Compound & Symmetry & Functional & Remark & Result \\
\hline
SrCuP & F$\bar{4}$3m, no. 216 & PBEsol+D3(BJ) & doubtful: the cell is unstable against strain in DFT & elastic stiffness constant C$_{11}$ 107.1 GPa; elastic stiffness constant C$_{12}$ 39.01 GPa; elastic stiffness constant C$_{44}$ -80.76 GPa \\
ScPtRhIn & F$\bar{4}$3m, no. 216 & GGA-PBEsol & doubtful: the cell is unstable against strain in DFT & elastic stiffness constant C$_{11}$ 131.0 GPa; elastic stiffness constant C$_{12}$ 182.1 GPa; elastic stiffness constant C$_{44}$ 82.14 GPa \\
Ti$_2$CN$_4$ & P$\bar{3}$m1, no. 164 & PET-OMAD-S (machine-learned potential) & - & elastic stiffness constant C$_{11}$ 217.2 GPa; elastic stiffness constant C$_{12}$ 183.2 GPa; elastic stiffness constant C$_{13}$ 132.4 GPa; elastic stiffness constant C$_{33}$ 343.8 GPa; elastic stiffness constant C$_{44}$ -11.15 GPa \\
Na2CuAsTe4 & I-42m & MACE-MPA-0 (machine-learned potential) & - & elastic stiffness constant C$_{11}$ 17.38 GPa; elastic stiffness constant C$_{12}$ 15.69 GPa; elastic stiffness constant C$_{13}$ 18.05 GPa; elastic stiffness constant C$_{33}$ 38.11 GPa; elastic stiffness constant C$_{44}$ 0.24 GPa \\
ScNbGa & P4/nmm, no. 129 & MACE-MPA-0 (machine-learned potential) & - & elastic stiffness constant C$_{11}$ 102.4 GPa; elastic stiffness constant C$_{12}$ 140.4 GPa; elastic stiffness constant C$_{13}$ 51.26 GPa; elastic stiffness constant C$_{33}$ 151.9 GPa; elastic stiffness constant C$_{44}$ 50.46 GPa \\
Pb$_2$MnTeO$_6$ & Fm$\bar{3}$m, no. 225 & vdW-DF2 & not the ground state; doubtful & elastic stiffness constant C$_{11}$ 212.9 GPa; elastic stiffness constant C$_{12}$ 91.32 GPa; elastic stiffness constant C$_{44}$ -88.75 GPa \\
MoCoMn2O6 & R3, rhombohedral & MACE-MPA-0 (machine-learned potential) & doubtful: it relaxed to a cell whose proportions differ from the given one's by over 8% & elastic stiffness constant C$_{11}$ 122.9 GPa; elastic stiffness constant C$_{12}$ 39.64 GPa; elastic stiffness constant C$_{13}$ -10.59 GPa; elastic stiffness constant C$_{33}$ 65.10 GPa; elastic stiffness constant C$_{44}$ 8.15 GPa \\
TiCoPtCu & F$\bar{4}$3m, no. 216 & MACE-MPA-0 (machine-learned potential) & - & elastic stiffness constant C$_{11}$ 191.5 GPa; elastic stiffness constant C$_{12}$ 210.2 GPa; elastic stiffness constant C$_{44}$ 98.59 GPa \\
PtGaAgZn & P4mm, no. 99 & PET-MAD-S 1.6 (machine-learned potential) & - & elastic stiffness constant C$_{11}$ 158.6 GPa; elastic stiffness constant C$_{12}$ 55.95 GPa; elastic stiffness constant C$_{13}$ 75.52 GPa; elastic stiffness constant C$_{33}$ 120.5 GPa; elastic stiffness constant C$_{44}$ -8.26 GPa \\
BaZnIn3 & I-4m2 & PET-MAD-S 1.6 (machine-learned potential) & - & elastic stiffness constant C$_{11}$ 68.64 GPa; elastic stiffness constant C$_{12}$ 20.44 GPa; elastic stiffness constant C$_{13}$ 33.91 GPa; elastic stiffness constant C$_{33}$ 74.74 GPa; elastic stiffness constant C$_{44}$ -50.49 GPa \\
TiRuCN & P$\bar{3}$m1, no. 164 & GGA-PBEsol & doubtful: the cell is unstable against strain in DFT & elastic stiffness constant C$_{11}$ 418.7 GPa; elastic stiffness constant C$_{12}$ 158.1 GPa; elastic stiffness constant C$_{13}$ 185.9 GPa; elastic stiffness constant C$_{33}$ 583.9 GPa; elastic stiffness constant C$_{44}$ -105.3 GPa \\
InAuSb$_2$ & P$\bar{4}$m2, no. 115 & PET-OMat-S (machine-learned potential) & doubtful: it relaxed to a cell whose proportions differ from the given one's by over 8% & elastic stiffness constant C$_{11}$ 62.15 GPa; elastic stiffness constant C$_{12}$ 29.31 GPa; elastic stiffness constant C$_{13}$ 41.19 GPa; elastic stiffness constant C$_{33}$ 44.00 GPa; elastic stiffness constant C$_{44}$ 0.70 GPa \\
Ag$_3$H$_2$F & I4/mmm, no. 139 & HSE & doubtful: the cell is unstable against strain in DFT & elastic stiffness constant C$_{11}$ 35.61 GPa; elastic stiffness constant C$_{12}$ 29.01 GPa; elastic stiffness constant C$_{13}$ 52.95 GPa; elastic stiffness constant C$_{33}$ 196.3 GPa; elastic stiffness constant C$_{44}$ -2.06 GPa \\
Au6InSn & Fm-3m & PET-OMat-S (machine-learned potential) & - & elastic stiffness constant C$_{11}$ 99.39 GPa; elastic stiffness constant C$_{12}$ 89.75 GPa; elastic stiffness constant C$_{44}$ -8.16 GPa \\
SrCaTe6 & P-4 & PET-OMat-S (machine-learned potential) & - & elastic stiffness constant C$_{11}$ 45.04 GPa; elastic stiffness constant C$_{12}$ 35.27 GPa; elastic stiffness constant C$_{13}$ 16.88 GPa; elastic stiffness constant C$_{33}$ 63.95 GPa; elastic stiffness constant C$_{44}$ -1.84 GPa \\
NaRbKSb & F$\bar{4}$3m, no. 216 & PET-OMat-S+D3(BJ) (machine-learned potential) & - & elastic stiffness constant C$_{11}$ 11.46 GPa; elastic stiffness constant C$_{12}$ 16.74 GPa; elastic stiffness constant C$_{44}$ 13.05 GPa \\
La$_3$Sn$_2$Ga & P$\bar{3}$m1, no. 164 & r²SCAN & doubtful: the cell is unstable against strain in DFT & elastic stiffness constant C$_{11}$ 57.13 GPa; elastic stiffness constant C$_{12}$ 66.17 GPa; elastic stiffness constant C$_{13}$ 37.01 GPa; elastic stiffness constant C$_{33}$ 90.39 GPa; elastic stiffness constant C$_{44}$ -8.47 GPa \\
InZrTe & P4/nmm & MACE-MPA-0 (machine-learned potential) & doubtful: it relaxed to a cell whose proportions differ from the given one's by over 8% & elastic stiffness constant C$_{11}$ 45.89 GPa; elastic stiffness constant C$_{12}$ 75.49 GPa; elastic stiffness constant C$_{13}$ 25.98 GPa; elastic stiffness constant C$_{33}$ 48.00 GPa; elastic stiffness constant C$_{44}$ -9.58 GPa \\
ScPt2 & I4/mmm & PET-OMat-S (machine-learned potential) & doubtful: the cell is unstable against strain in DFT & elastic stiffness constant C$_{11}$ 127.5 GPa; elastic stiffness constant C$_{12}$ 181.6 GPa; elastic stiffness constant C$_{13}$ 131.9 GPa; elastic stiffness constant C$_{33}$ 204.6 GPa; elastic stiffness constant C$_{44}$ 48.89 GPa \\
CuPdP & P4/nmm, no. 129 & MACE-MPA-0 (machine-learned potential) & doubtful: the cell is unstable against strain in DFT & elastic stiffness constant C$_{11}$ 155.6 GPa; elastic stiffness constant C$_{12}$ 111.1 GPa; elastic stiffness constant C$_{13}$ 111.0 GPa; elastic stiffness constant C$_{33}$ 230.1 GPa; elastic stiffness constant C$_{44}$ -8.48 GPa \\
Pt2Fe7 & P-31m & PET-OMat-S (machine-learned potential) & doubtful: the cell is unstable against strain in DFT & elastic stiffness constant C$_{11}$ 182.9 GPa; elastic stiffness constant C$_{12}$ 136.0 GPa; elastic stiffness constant C$_{13}$ 142.7 GPa; elastic stiffness constant C$_{33}$ 204.7 GPa; elastic stiffness constant C$_{44}$ -456.9 GPa \\
CaSc$_2$Se$_4$ & I422, no. 97 & PET-OMAD-S (machine-learned potential) & doubtful: the cell is unstable against strain in DFT & elastic stiffness constant C$_{11}$ 12.67 GPa; elastic stiffness constant C$_{12}$ 54.88 GPa; elastic stiffness constant C$_{13}$ 13.23 GPa; elastic stiffness constant C$_{33}$ 117.6 GPa; elastic stiffness constant C$_{44}$ -17.39 GPa \\
Ba2ScBiO6 & R-3 & MACE-MPA-0+D3(BJ) (machine-learned potential) & doubtful: the cell is unstable against strain in DFT & elastic stiffness constant C$_{11}$ 119.2 GPa; elastic stiffness constant C$_{12}$ 177.9 GPa; elastic stiffness constant C$_{13}$ 77.39 GPa; elastic stiffness constant C$_{33}$ 215.5 GPa; elastic stiffness constant C$_{44}$ 50.05 GPa \\
Pb3PtS7Te & R3m & MACE-MPA-0 (machine-learned potential) & - & elastic stiffness constant C$_{11}$ 39.52 GPa; elastic stiffness constant C$_{12}$ 21.11 GPa; elastic stiffness constant C$_{13}$ 12.44 GPa; elastic stiffness constant C$_{33}$ 15.74 GPa; elastic stiffness constant C$_{44}$ -1.06 GPa \\
Ga$_2$AlN$_2$Sb & P3m1, no. 156 & GGA-PBEsol & doubtful: the cell is unstable against strain in DFT & elastic stiffness constant C$_{11}$ 197.9 GPa; elastic stiffness constant C$_{12}$ 94.38 GPa; elastic stiffness constant C$_{13}$ 16.79 GPa; elastic stiffness constant C$_{33}$ 53.84 GPa; elastic stiffness constant C$_{44}$ -29.56 GPa \\
B2 LaIn & - & PET-OMAD-S (machine-learned potential) & - & elastic stiffness constant C$_{11}$ 37.70 GPa; elastic stiffness constant C$_{12}$ 56.82 GPa; elastic stiffness constant C$_{44}$ 28.60 GPa; ω$_{max}$(Γ) of the simulation cell 101.1 cm^-1 \\
YLaInSn & F$\bar{4}$3m, no. 216 & BEEF-vdW & doubtful: the cell is unstable against strain in DFT & elastic stiffness constant C$_{11}$ 49.48 GPa; elastic stiffness constant C$_{12}$ 54.76 GPa; elastic stiffness constant C$_{44}$ 23.58 GPa \\
PbCd$_4$Se$_5$ & I$\bar{4}$, no. 82 & PET-OMAD-S (machine-learned potential) & - & elastic stiffness constant C$_{11}$ 54.16 GPa; elastic stiffness constant C$_{12}$ 43.49 GPa; elastic stiffness constant C$_{13}$ 43.86 GPa; elastic stiffness constant C$_{33}$ 56.11 GPa; elastic stiffness constant C$_{44}$ 0.23 GPa \\
KAuH$_3$ & I4/mmm, no. 139 & PET-MAD-S 1.6 (machine-learned potential) & - & elastic stiffness constant C$_{11}$ 42.23 GPa; elastic stiffness constant C$_{12}$ 6.61 GPa; elastic stiffness constant C$_{13}$ 14.39 GPa; elastic stiffness constant C$_{33}$ 48.31 GPa; elastic stiffness constant C$_{44}$ 18.33 GPa \\
Ca$_2$AlC$_4$ & I4/mmm, no. 139 & SevenNet-0 (machine-learned potential) & - & elastic stiffness constant C$_{11}$ 113.3 GPa; elastic stiffness constant C$_{12}$ 13.12 GPa; elastic stiffness constant C$_{13}$ 65.56 GPa; elastic stiffness constant C$_{33}$ 226.4 GPa; elastic stiffness constant C$_{44}$ -45.94 GPa \\
NaBe4As3 & P4/mmm & GGA-PBEsol & doubtful: the cell is unstable against strain in DFT & elastic stiffness constant C$_{11}$ 151.6 GPa; elastic stiffness constant C$_{12}$ 3.74 GPa; elastic stiffness constant C$_{13}$ 18.15 GPa; elastic stiffness constant C$_{33}$ 77.12 GPa; elastic stiffness constant C$_{44}$ -4.84 GPa \\
Ta$_2$PdAu$_3$ & P4mm, no. 99 & GGA-PBEsol & doubtful: the cell is unstable against strain in DFT & elastic stiffness constant C$_{11}$ 197.5 GPa; elastic stiffness constant C$_{12}$ 272.8 GPa; elastic stiffness constant C$_{13}$ 175.8 GPa; elastic stiffness constant C$_{33}$ 347.9 GPa; elastic stiffness constant C$_{44}$ 95.90 GPa \\